DFT results

At the harmonic transition-state theory on r2SCAN+rVV10//rev-vdW-DF2 level, the dissociation step *SiH₃SiH₂SiH₂ → *SiH₃SiH₂ + *SiH₂ on the (0001) facet of Ti₅Si₃ terminated by both Si and Ti (remark: the same calculation in rev-vdW-DF2 missed its lab check on barriers; run without spin, with rev-vdW-DF2's change with spin added; the program warned about an electronic state; only an estimate, as no saddle converged) shows a log10 of the backward rate constant in s⁻¹ (300 °C, per site at unit coverages) of -1.0.
At the harmonic transition-state theory on optB88-vdW//rev-vdW-DF2 level, the reaction IrCp(CO)2* + H* → Ir(CO)2* + CpH* on Ir(100) (remark: the same calculation in rev-vdW-DF2 missed its lab check on barriers; the path may rise further; only an estimate, as no saddle converged) shows a log10 of the backward rate constant in s⁻¹ (300 °C, per site at unit coverages) of 2.5.
At the harmonic transition-state theory on r2SCAN+rVV10//rev-vdW-DF2 level, the reaction SiH₄* → SiH₃* + H* on Si-terminated IrSi(011) (axes b < a < c) precovered with 5.7 F per nm² (in-plane cell area 1.57 nm²) (remark: the same calculation in rev-vdW-DF2 missed its lab check on clean surfaces' barriers; the surface itself rearranges; an adsorbed state may be short-lived; the layer rearranges into a lower form than its reference; the layer has a lower arrangement that the search missed; the saddle has no imaginary mode on a rigid slab; may be too fast, as any rise to the separated fragments isn't counted) shows a log10 of the backward rate constant in s⁻¹ (300 °C, per site at unit coverages) of 2.6.
According to harmonic transition-state theory on rev-vdW-DF2, the reaction MoCp2Cl2* + Si* → MoCp2Cl* + SiCl* on Mo(110) (remark: this method missed its lab check on barriers; an adsorbate's ring lies on the surface, and has nearly left its metal; the barrier may be too low, as DFT didn't follow the whole path; the barrier may be far too high, as the path may not begin at the reactant's lowest pose) has a log10 of the backward rate constant in s⁻¹ (300 °C, per site at unit coverages) of -20.5.
At the harmonic transition-state theory on optB88-vdW//rev-vdW-DF2 level, the elementary step SiHCl₃* → SiHCl₂* + Cl* on NiSi₂(111) (Si termination) with PF₃ pre-adsorbed at 1.7 per nm² (in-plane cell area 1.15 nm²) (remark: the same calculation in rev-vdW-DF2 missed its lab check on clean surfaces' barriers; an adsorbed state may be short-lived; DFT didn't follow the whole path) shows a log10 of the backward rate constant in s⁻¹ (300 °C, per site at unit coverages) of -1.1.
According to harmonic transition-state theory on rev-vdW-DF2, the reaction Al(CH3)3Cl* + NiCl* → Al(CH3)2Cl* + Ni(CH3)Cl* on Al-terminated NiAl(100) (remark: this method missed its lab check on barriers; the saddle has no imaginary mode on a rigid slab; close to its periodic image, so may depend on the cell's size) has a log10 of the backward rate constant in s⁻¹ (300 °C, per site at unit coverages) of 1.0.
At the harmonic transition-state theory on r2SCAN+rVV10//rev-vdW-DF2 level, the reaction Rh(CH2CHCHCH2)(Cp)* + O* → Rh(Cp)* + CH2CHCH(CH2)O* on Rh(100) (remark: the same calculation in rev-vdW-DF2 missed its lab check on barriers; the saddle is only one stage's, and another may be higher; a lower path, on which other bonds change too, may exist; DFT didn't follow the whole path) shows a log10 of the backward rate constant in s⁻¹ (300 °C, per site at unit coverages) of -6.4.
At the harmonic transition-state theory on RPBE//rev-vdW-DF2 level, the reaction Ru(cymene)(chd)* → Ru(chd)* + cymene* on Ru(10-11) (chd: 1,3-cyclohexadiene, cymene: p-cymene) (remark: an adsorbate's ring lies on the surface, and has nearly left its metal; the program warned about an electronic state; the path may rise further; only an estimate, as no saddle converged) shows a log10 of the backward rate constant in s⁻¹ (300 °C, per site at unit coverages) of -20.9.
According to harmonic transition-state theory on optB88-vdW//rev-vdW-DF2, the ligand-loss step in which adsorbed Al(CH₃CH(CH₂)CH₃)(EtCp) sheds its EtCp ring, which stays adsorbed, leaving Al(CH₃CH(CH₂)CH₃)*, on the RuAl(110) surface terminated by both Al and Ru (remark: the same calculation in rev-vdW-DF2 missed its lab check on barriers) has a log10 of the backward rate constant in s⁻¹ (300 °C, per site at unit coverages) of 8.6.
According to harmonic transition-state theory on r2SCAN+rVV10//rev-vdW-DF2, the reaction Si₃H₈* → SiH₃SiH₂* + SiH₃* on Si-terminated Mo₃Si(110) precovered with 3.0 CO per nm² (in-plane cell area 1.35 nm²) (remark: the same calculation in rev-vdW-DF2 missed its lab check on clean surfaces' barriers; an adsorbate has partly split) has a log10 of the backward rate constant in s⁻¹ (300 °C, per site at unit coverages) of -1.5.
According to harmonic transition-state theory on RPBE//rev-vdW-DF2, the CH₃CHCHC* → CH₂CHCHC* + H* step on the (101) face of Al/Cu-terminated θ-CuAl₂ (remark: the surface itself rearranges) has a log10 of the backward rate constant in s⁻¹ (300 °C, per site at unit coverages) of 6.5.
At the harmonic transition-state theory on r2SCAN+rVV10//rev-vdW-DF2 level, the reaction Al(C2H5)* → Al* + C2H5* on Al-terminated Al3Ti(110) precovered with 10.7 C per nm² (in-plane cell area 1.4 nm²) (remark: the same calculation in rev-vdW-DF2 missed its lab check on clean surfaces' barriers; the surface itself rearranges; the layer rearranges into a lower form than its reference; the layer has a lower arrangement that the search missed; may include a further rebuilding of the surface) shows a log10 of the backward rate constant in s⁻¹ (300 °C, per site at unit coverages) of 3.8.
At the harmonic transition-state theory on r2SCAN+rVV10//rev-vdW-DF2 level, Ti(CH₃)₂* → Ti(CH₃)* + CH₃* on the Si-terminated C49-TiSi₂(021) surface (a < c < b) (remark: the same calculation in rev-vdW-DF2 missed its lab check on barriers) shows a log10 of the backward rate constant in s⁻¹ (300 °C, per site at unit coverages) of 6.6.
According to harmonic transition-state theory on optB88-vdW//rev-vdW-DF2, the reaction ScBr3* + Si* → ScBr2* + SiBr* on Sc/Si-terminated ScSi(010) (axes c < a < b) (remark: the same calculation in rev-vdW-DF2 missed its lab check on barriers; an adsorbate has partly split) has a log10 of the backward rate constant in s⁻¹ (300 °C, per site at unit coverages) of 11.4.
At the harmonic transition-state theory on r2SCAN+rVV10//rev-vdW-DF2 level, the reaction SiH2I2* → SiH2I* + I* on Si-terminated tetragonal WSi2(112) precovered with 5.6 I per nm² (1.24 nm² cell) (remark: the same calculation in rev-vdW-DF2 missed its lab check on clean surfaces' barriers; the surface itself rearranges; the layer rearranges into a higher form than its reference, and a lower one may exist; an adsorbed state may be short-lived; the layer has a lower arrangement that the search missed; may include a further rebuilding of the surface) shows a log10 of the backward rate constant in s⁻¹ (300 °C, per site at unit coverages) of 2.5.
According to harmonic transition-state theory on RPBE//rev-vdW-DF2, the reaction of adsorbed Zn(C₂H₅)₂ with adsorbed WCl₆ to form adsorbed Zn(C₂H₅)₂Cl and WCl₅ on W(110) (remark: a bond is so stretched that an adsorbate may be little more than its pieces; only an estimate, as no saddle converged) has a log10 of the backward rate constant in s⁻¹ (300 °C, per site at unit coverages) of -12.4.
At the harmonic transition-state theory on rev-vdW-DF2 level, the reaction Mo((CH3)3CNH)((CH3)3CN)N* → Mo((CH3)3CN)N* + (CH3)3CNH* on Mo/N-terminated β-Mo2N(001) (remark: this method missed its lab check on barriers; the program warned about an electronic state) shows a log10 of the backward rate constant in s⁻¹ (300 °C, per site at unit coverages) of 9.0.
According to harmonic transition-state theory on RPBE//rev-vdW-DF2, the reaction Co(tmeda)Cl* + AlH3Cl* → CoH(tmeda)Cl* + AlH2Cl* on Al/Co-terminated CoAl(110) (tmeda: tetramethylethylenediamine) (remark: the program warned about an electronic state; only an estimate, as no saddle converged) has a log10 of the backward rate constant in s⁻¹ (300 °C, per site at unit coverages) of 3.9.
According to harmonic transition-state theory on optB88-vdW//rev-vdW-DF2, the elementary step SiH₂I₂(ads) → SiH₂I(ads) + I(ads) on PF₃-precovered (2.9 nm⁻²) δ-Ni₂Si(100) with Ni termination, indexed in the b < a < c setting (in-plane cell area 1.05 nm²) (remark: the same calculation in rev-vdW-DF2 missed its lab check on clean surfaces' barriers; the layer rearranges into a higher form than its reference, and a lower one may exist) has a log10 of the backward rate constant in s⁻¹ (300 °C, per site at unit coverages) of 3.2 and a log10 of the reaction probability per collision from the gas (300 °C, if the layer doesn't block it) of 0.0.
At the harmonic transition-state theory on RPBE//rev-vdW-DF2 level, the formation of SiH₂CH₃* and H* from SiH₃CH₃* on the Co/Si-terminated CoSi(100) slab with CH₂CHCH₂ preadsorbed at a surface density of 3.4 nm⁻² (in-plane cell area 1.17 nm²) (remark: the layer rearranges into a higher form than its reference, and a lower one may exist; the barrier may be too high, as the path starts above the reactants' lowest state) shows a log10 of the backward rate constant in s⁻¹ (300 °C, per site at unit coverages) of 12.0.
At the harmonic transition-state theory on r2SCAN+rVV10//rev-vdW-DF2 level, the reaction of adsorbed Al(CH₃)₃F with adsorbed PtF₅ to form adsorbed Al(CH₃)₂F and Pt(CH₃)F₅ on Pt(111) (remark: the same calculation in rev-vdW-DF2 missed its lab check on barriers; a bond is so stretched that an adsorbate may be little more than its pieces; only an estimate, as no saddle converged) shows a log10 of the backward rate constant in s⁻¹ (300 °C, per site at unit coverages) of -3.9.
According to harmonic transition-state theory on RPBE//rev-vdW-DF2, the reaction RhF5* → RhF4* + F* on Si-terminated MnP-type RhSi(011) (axes b < a < c) precovered with 7.6 F per nm² (in-plane cell area 1.58 nm²) (remark: the surface itself rearranges; an adsorbed state may be short-lived; the layer rearranges into a higher form than its reference, and a lower one may exist; the search may have missed a lower arrangement of the layer) has a log10 of the backward rate constant in s⁻¹ (300 °C, per site at unit coverages) of -15.7.
At the harmonic transition-state theory on RPBE//rev-vdW-DF2 level, the reaction Rh(CH2CHCH2)* → Rh* + CH2CHCH2* on Al/Rh-terminated RhAl(110) precovered with 3.0 Cl per nm² (in-plane cell area 1.01 nm²) (remark: DFT didn't follow the whole path) shows a log10 of the backward rate constant in s⁻¹ (300 °C, per site at unit coverages) of 5.3.
At the harmonic transition-state theory on r2SCAN+rVV10//rev-vdW-DF2 level, the reaction MoCl₄* + Si* → MoCl₃* + SiCl* on Si-terminated Mo₅Si₃(110) (remark: the same calculation in rev-vdW-DF2 missed its lab check on barriers; the barrier may be far too high, as the path may not begin at the reactant's lowest pose; the path may not begin at the reactant's pose) shows a log10 of the backward rate constant in s⁻¹ (300 °C, per site at unit coverages) of -6.6.